Q: What does PBEsol on rescaled r2SCAN geometries give for an isolated 2.88 nm thick (001) slab of Al3 Hf1 (I4/mmm) (D022-ordered, 13-monolayer slab, Al termination at both surfaces) (remark: this method missed its lab check on elements' work functions)?
A: The Φ is 4.30 eV.

Task: estimate the rev-vdW-DF2 result for cod/Rh(100) (1.16 nm² cell, cod: 1,5-cyclooctadiene) (remark: lies above a mixture of thinner and denser layers in rev-vdW-DF2).
Answer: Φ at 2.6 adsorbates per nm² 3.99 eV and mean Bader charge per adsorbate at 2.6 per nm² -0.19 e